Calculated properties

When the (100) surface of NaHgPS4 in I-4, No. 82 (6.3-Å-thick slab) is calculated with DFT-PBEsol, the electron affinity is 3.48 eV.

We ran r2SCAN+rVV10 on the (110) surface of LaNiBi in F-43m, No. 216 (4.7-Å-thick slab) and found that its electron affinity is 2.62 eV.